Simulation summary

1. tetragonal rutile VO₂, (100) surface, 6.8 Å film: PBE (remark: doubtful: it includes the strain energy of another functional's geometry) surface energy γ 0.6 J/m²
2. AuAg₃ intermetallic (R3̄m), (112̄0) surface, 4.4 Å film: EAM (force field) surface energy γ 1.1 J/m²
3. Al₂AsBi (P3m1), (112̄0) surface, 10.7 Å film: LAK (remark: doubtful: it includes the strain energy of another functional's geometry) surface energy γ 0.4 J/m²
4. rutile (TiO₂), (110) surface, 16.2 Å film: rSCAN (remark: doubtful: it includes the strain energy of another functional's geometry) surface energy γ 0.9 J/m² [experiment: TiO2 (rutile, P42/mnm): mean surface energy = 2.2 J/m² (calorimetry)]
5. hafnium tantalum niobium nitride HfTaNb₂N₄ (P3m1), (112̄0) surface, 6.0 Å film: PET-MAD-S 1.6 (machine-learned potential) surface energy γ 2.7 J/m²
6. zirconium carbide Zr₃C₂ (R3̄c), (0001) surface, 10.7 Å film: r²SCAN surface energy γ 1.2 J/m²
7. RhCo (C2/m), (100) surface, 16.6 Å film: LDA (remark: doubtful: it includes the strain energy of another functional's geometry) surface energy γ 2.8 J/m²
8. cubic CoSe₂, (001) surface, 8.8 Å film: PBE surface energy γ 0.4 J/m²
9. 9R-ZnS (R3m), (112̄0) surface, 5.7 Å film: PBEsol surface energy γ 0.5 J/m²
10. Ta₂CN (Imm2), (100) surface, 4.5 Å film: PW91 (remark: doubtful: it includes the strain energy of another functional's geometry) surface energy γ 3.1 J/m²
11. ordered Hg₀.₄Mg₀.₆S₀.₈Se₀.₂ (R3m), (112̄0) surface, 4.1 Å film: PBEsol surface energy γ 0.4 J/m²
12. ordered Ga₀.₅Al₀.₅As (Pmn2₁), (100) surface, 6.1 Å film: LDA (remark: doubtful: it includes the strain energy of another functional's geometry) surface energy γ 0.9 J/m²